We ran r2SCAN+U on RbNaCu2F6 (Pmmm) and found that its average net Bader charge per Rb atom is 0.90 e, its average net Bader charge per Na atom is 0.93 e, its average net Bader charge per Cu atom is 1.45 e and its average net Bader charge per F atom is -0.79 e.